{"formula": "orthorhombic CsCuO(100) on a rhombohedral Ga2O3(01-12) substrate", "xc": "r2SCAN+rVV10", "interfacial work of separation [J/m^2]": 0.885, "shortest distance across the interface [Å]": 1.90, "interface dipole Δ [eV]": -1.94}